Simulation summary

When a sheet of InTe [P63/mmc] (2 layers) is calculated with PBEsol+D3, the ionisation energy is 4.87 eV. When the (11-20) surface of Sn2GeSeTe2 [P3m1] (6.4 Å film) is calculated with revPBE, the ionisation energy is 4.34 eV. We ran WC on a CdZnSeTe(11-20) slab [No. 160] (4.3 Å thick film) and found that its ionisation energy is 5.60 eV. When a beta-cesium chloride(001) slab (6.9 Å thick film) is calculated with DFT-PBE, the ionisation energy is 5.76 eV. In the lab, CsCl (Pm-3m) shows an ionisation energy of 7.71 eV (photoelectric threshold). We ran DFT (r2SCAN) on the (110) surface of zinc-blende SnC [F-43m] (8.9 Å film, hydrogen-capped) and found that its ionisation energy is 4.66 eV. When the (010) surface of Ga3AsN2 [Cmc21] (8.9 Å film) is calculated with DFT (r2SCAN), the ionisation energy is 5.41 eV. We ran PBE0@PBE on a B1 lead selenide(001) slab (9.3 Å thick film) and found that its ionisation energy is 5.11 eV. We ran HSE06@PBE on a (110) film of yttrium disilicate (~11 Å thick) and found that its ionisation energy is 7.63 eV. When a sheet of ordered GeS<sub>0.25</sub>Se<sub>0.75</sub> [No. 26] (N = 2 layers) is calculated with rev-vdW-DF2 (remark: doubtful), the ionisation energy is 4.85 eV. We ran LAK on a (001) film of sodium hexafluoroarsenate (approximately 8 Å thick, indexed in the ordered unit cell, with Br on the outermost F sites) and found that its ionisation energy is 7.84 eV. When a sheet of ordered Hf<sub>0.8</sub>Zr<sub>0.2</sub>Se<sub>2</sub> [No. 12] (N = 2 layers) is calculated with rev-vdW-DF2, the ionisation energy is 5.66 eV. We ran DFT (LDA) on a rutile hafnium oxide(001) slab (8.0 Å thick film) and found that its ionisation energy is 5.55 eV.